First-principles data

Calculations on InGaZnO₄ (space group R3m, rhombohedral) with HSEsol yield a computed band gap of 2.69 eV. In experiments on InGaZnO4 (phase not stated), the band gap is 3.4 eV.
Calculations on Al₂GaBAs₄ (space group P-42m, tetragonal) (biaxial ε∥ = +2.4%, (001) plane) with LDA yield a mean electron effective mass of 0.22 m_e.
Calculations on Ba2Zr2Se3Te3 (space group P-6m2) with r2SCAN yield a computed band gap of 0.00 eV.
Calculations on HfSnO4 (space group P-4m2) with PBEsol yield a lowest optical phonon at the zone centre (negative if imaginary) of 37.36 cm⁻¹, a mean electronic relative permittivity of 5.249, a long-wavelength refractive index (mean over directions) of 2.291 and a birefringence (extraordinary less ordinary index) of -0.066.
With LDA, we obtain for Mg₂SnSiN₄ (space group I-4, tetragonal) (biaxial ε∥ = -1.5%, (100) plane) a computed band gap of 2.42 eV.
With PBEsol, we obtain for Ga₂S₂Te (space group I4₁md, tetragonal) a computed smallest direct gap of 2.110 eV.
With PET-OMAD-S+D3(BJ) (machine-learned potential), we obtain for InGaSe₂ (space group R3m, rhombohedral) a shear modulus (Hill average) of 19.64 GPa, a Young's modulus (Hill average) of 49.75 GPa, an elastic constant C11 of 79.54 GPa, an elastic constant C12 of 28.17 GPa, an elastic constant C13 of 16.34 GPa and an elastic constant C33 of 50.38 GPa.
Calculations on Mg₇PbSe₆Te₂ (space group Amm2, orthorhombic) (uniaxial [001] strain of +1.2%) with PET-MAD-S 1.6 (machine-learned potential) yield an energy relative to the unstrained cell of 0.350 meV/atom and a uniaxial stress, positive in tension of 0.307 GPa.
Calculations on a sheet of In2Se3 with HSE06@PBE yield an electron affinity of 5.62 eV.
Calculations on ScZn₃C₂ (space group P6/mmm, hexagonal) with PBEsol yield a formation energy of 0.66 eV/atom.
With vdW-DF-cx, we obtain for CaY (space group Pm-3m, cubic) a volume of 34.1 Å³/atom.
With PBEsol, we obtain for CaFe₂HfO₆ (space group R32, rhombohedral) (P = 1.5 GPa) a change in volume of -0.894 %.